the study of adsorption in BEEF-vdW (on RPBE's structures) run on ZrCuSiAs (102) in P4/nmm, no. 129, slab: large finished: BEEF-vdW ensemble spread of the O* binding energy = 0.20 eV
the study of adsorption in BEEF-vdW (on RPBE's structures) run on Fe11Si5 (110) in Pm-3m, no. 221 finished: BEEF-vdW ensemble spread of the O* binding energy = 0.25 eV
the study of adsorption in BEEF-vdW (on RPBE's structures) run on ordered TiGe0.75Si0.25 (014) in P21/m, no. 11 finished: BEEF-vdW ensemble spread of the O* binding energy = 0.28 eV
the study of adsorption in BEEF-vdW (on RPBE's structures) run on Ti4TaN4 (001) in I4/m, no. 87 finished: BEEF-vdW ensemble spread of the O* binding energy = 0.38 eV
the study of adsorption in BEEF-vdW (on RPBE's structures) run on Sc4Sb3 (100) in I-43d, no. 220 finished: BEEF-vdW ensemble spread of the O* binding energy = 0.46 eV
the study of adsorption in BEEF-vdW (on RPBE's structures) run on Sc4Si2N in I4/mmm, (001) surface finished: BEEF-vdW ensemble spread of the O* binding energy = 0.53 eV
the study of adsorption in BEEF-vdW (on RPBE's structures) run on CrB-type LaGa in Cmcm, (010) surface finished: BEEF-vdW ensemble spread of the O* binding energy = 0.32 eV
the study of adsorption in BEEF-vdW (on RPBE's structures) run on YRe2 (0001) in P63/mmc, no. 194 finished: BEEF-vdW ensemble spread of the O* binding energy = 0.21 eV